First-principles data

- Lu2Pd2PBiO2 (P4mm): PBEsol elastic tensor component C$_{33}$ 84.86 GPa, elastic tensor component C$_{44}$ 14.19 GPa, Poisson's ratio ν$_{H}$ in the Hill approximation 0.369, longitudinal sound speed in the polycrystalline material 3.340 km/s, aggregate shear-wave velocity V$_{S}$ 1.522 km/s, θ$_{D}$ from the mean sound velocity 196.7 K